Computed values

We ran DFT-r2SCAN on a (0001)-oriented palmierite-type Ba3V2O8 surface (outermost layer Ba, subsurface 3 O) and found that its Δz of surface Ba (positive away from the slab center) is -0.15 Å.
We ran DFT-r2SCAN on a (101)-oriented orthorhombic SrMg4Pd surface in Pmma, orthorhombic (outermost layer half a layer of Mg, subsurface Sr) and found that its Δz of surface Mg (positive away from the slab center) is -0.12 Å.